Computed values

Li4Pb3Ni3Nb2O16 (P1) by r2SCAN+U → volume 12.1 Å³ per atom
cubic Co$_7$Pd (Fm-3m) by DFT-r2SCAN → elastic shear modulus 90 GPa, E-modulus 234 GPa